crystal, symmetry, system, theory, remark, result
(100)-oriented Ir1 Mg1 Zn2 surface, I4/mmm, film 7.6 angstroms in thickness, HSE, doubtful: it includes the strain energy of another functional's geometry, specific surface energy 1.51 J/m^2
Ni12 W1 Zn3, P4/mmm, "substitutional cobalt impurity at the nickel site (site 4 of 5), doped with 8.33% cobalt", GGA-PBEsol, -, mean density of states in a window of roughly ±0.4 eV centred on E_F 1.058 states/eV per atom; spin polarization near E_F -30.74 %; net spin magnetisation per cell 3.342 Bohr magnetons; maximum atom-resolved spin moment 0.470 Bohr magnetons
Li2 O4 Rb2 Th1, C2/m, -, MACE-MPA-0 (machine-learned potential), -, heat of formation -2.40 eV per atom
Ge11 Sn1, C2, "substitutional indium impurity at the germanium site (site 4 of 6), on 1 of 22 sublattice sites", HSE, doubtful: it includes the strain energy of another functional's geometry, substitutional energy 0.72 eV
Mo3 N4 Ti5, Pmm2, "neutral interstitial titanium, supercell size: 24 atoms, reference: pure elements", GAM, doubtful: it includes the strain energy of another functional's geometry, formation energy 5.26 eV
C4 N3 O1 Ti8, R-3m, "neutral interstitial oxygen, supercell size: 32 atoms, reference: pure elements", SCAN, doubtful: it includes the strain energy of another functional's geometry, formation energy 1.83 eV
(001)-oriented cubic dizirconium carbide surface, Fd-3m, film 9.3 angstroms in thickness, r²SCAN+SOC, -, mean density of states in a window of roughly ±0.2 eV centred on E_F 0.492 states/eV per atom
Mo1 Si1 Ta1, Pnma, -, SevenNet-l3i5 (machine-learned potential), -, average volume per atom 15.6 Å³/atom
Mg2 Pt3 Zr1, P-3m1, "substitutional indium impurity at the magnesium site (site 3 of 3), on 1 of 12 sublattice sites", GGA-PBEsol, -, substitutional energy 0.48 eV
Au1 Pd1, Pmma, "neutral vacant palladium site, calculated in a cell of 32 atoms", r²SCAN, -, mean outward displacement of first-shell atoms from the defect site -0.036 Å; maximum displacement of a host atom from its unrelaxed position 0.077 Å
Mg1 O10 V4, Amm2, "substitutional tungsten impurity at the vanadium site (9-fold site), on 1 of 12 sublattice sites", PBEsol+DMFT, -, largest lasting magnetic moment of any d shell in the paramagnetic regime 1.023 Bohr magnetons; max. instantaneous d moment 1.617 Bohr magnetons
L12 FePd3, Pm-3m, "(311) surface, 3.5 Å film", r²SCAN, -, work function 4.50 eV
ordered Hf0.5Zr0.5NiGe, Pmn21, -, r²SCAN, -, mean density of states in a window of roughly ±0.4 eV centred on E_F 0.390 states/eV per atom; formation energy referenced to the Pnma phases of HfNiGe and ZrNiGe 1.072 meV/atom
(110)-oriented antifluorite dilithium oxide surface, -, film 14.6 angstroms in thickness, HSE, -, mean nearest-neighbour (NN) spacing 1.948 Å; slab thickness between the outermost nuclei 12.84 Å; separation of the closest pair of atoms 1.901 Å
(111)-oriented L12 zirconium trialuminide surface, Pm-3m, film 9.4 angstroms in thickness, r²SCAN, -, specific surface energy 1.15 J/m^2
F2 O2 Rb1, C2/m, -, HSE, -, mean density of states in a window of roughly ±0.2 eV centred on E_F 0.593 states/eV per atom
(100)-oriented Cr2 Si2 Yb1 surface, I4/mmm, film 7.4 angstroms in thickness, mBEEF, doubtful; 4f moments left out, net spin moment 0.14 μ_B/atom
In1 Nb1 Ti2, P4/mmm, "neutral indium-on-niobium antisite defect, supercell size: 32 atoms, reference: pure elements", HSE, doubtful: it includes the strain energy of another functional's geometry, formation energy -0.12 eV
(10-11)-oriented Al6 La2 Pt1 Si4 surface, R-3m, film 10.8 angstroms in thickness, GGA-PBEsol, -, specific surface energy 1.27 J/m^2
MnGeCl4, C2/m, -, DFT-LDA, -, net spin moment 0.83 μ_B/atom
ZrPd7As2, Fmmm, "Au substituting for Pd (12-fold site), 1 in 21", MVS, -, mean density of states in a window of roughly ±0.4 eV centred on E_F 0.438 states/eV per atom
Ca4 O5 S3 Sn2, Pm, -, r²SCAN, -, heat of formation -2.20 eV per atom
Ba3 Fe2 O9 Sn1, P4/mmm, -, PBEsol+DMFT, -, largest lasting magnetic moment of any d shell in the paramagnetic regime 3.845 Bohr magnetons; max. instantaneous d moment 3.996 Bohr magnetons
As1 Ca1 F1 Mg1 O4, C2/c, "substitutional sodium impurity at the calcium site, on 1 of 4 sublattice sites", GGA-PBEsol, -, calculated width of the largest electronic gap close to E_F 4.111 eV; calculated energy separation between the highest filled and lowest empty states 0.000 eV